DFT results

a free-standing (011) slab of polar orthorhombic (Pca21) ZrO2 with 8 cation layers (polar axis c, with 2 × (F⁻ added on the positive face and O replaced by F on the negative face) per 38 Å² cell) was studied in PBEsol on r2SCAN+rVV10 geometries (remark: not checked against measurements; includes the effect of the field from its faces' net charge; it may have no barrier to the lower form; rough, as the bare film leaves this phase; only metastable), where its formation energy per surface charge pair from the bare film and HF, with H2O as byproduct (negative values are favorable) equals -1.425 eV.
a free-standing (011) film of 12 cation layers cut from polar orthorhombic (Pca21) Hf0.5Zr0.5O2 (polar axis c, Hf and Zr in alternate planes, with 3 H2O taken up on each face and 1 × (H⁺ taken off on the positive face and H⁺ added on the negative face) per 37 Å² cell) was studied in LDA on r2SCAN+rVV10 geometries (remark: not checked against measurements; rough, as the bare film leaves this phase), where its total adsorption energy E_ads of H2O per cell, referenced to the clean film (negative = exothermic) equals -10.070 eV.
Within one-shot HSE06 on r2SCAN+rVV10 orbitals and geometries, a free-standing HfO2 slab (parent phase: tetragonal P42/nmc, orientation: (100), cation layers: 8) (indexed on a 3.6 × 3.6 × 5.2 Å cell, with 1 NH3 taken up on each face per 37 Å² cell) (remark: not checked against measurements; it may have no barrier to the lower form; rough, as the bare film leaves this phase; only metastable) is found to have a ΔE_ads per NH3 vs. the bare slab (exothermic if negative) of -0.568 eV.